Simulation summary

scalar-relativistic Hartree-Fock predicts that an isolated pair of neutral Cl and Ba atoms (lowest electronic state found, relative to the separate atoms) (remark: not checked against measurements) has an interaction energy at a separation of 0.6 Å of 971.2 eV, an interaction energy at a separation of 0.7 Å of 591.1 eV, an interaction energy at a separation of 0.8 Å of 386.7 eV, an interaction energy at a separation of 0.9 Å of 264.0 eV, an interaction energy at a separation of 1 Å of 183.9 eV and an interaction energy at a separation of 1.1 Å of 127.9 eV. ωB97M-V/SMD//B3LYP-D4 predicts that the breaking of the Si-N bond of the SiN_x model cluster Si(OH)₃-NH₂ by the H₃PO₄/H₃O⁺ pair in water (associative route in 1 M pre-associated etchant with 3 extra explicit solvent waters) (remark: this method missed its lab check) has a reactant complex (RC) electronic energy relative to infinitely separated reactants of -89.0 kJ/mol, an Eel(TS1, Si-O formation) − Eel(separated reactants) of -89.7 kJ/mol, a ΔE_elec of the intermediate (adduct) vs. separated reactants of -120.5 kJ/mol, an electronic energy ΔEel of the second TS (H transfer with rupture of the Si–N bond) referenced to the infinitely separated reactants of -79.4 kJ/mol and an electronic energy of the exit-channel complex relative to the separated-reactant asymptote of -155.2 kJ/mol.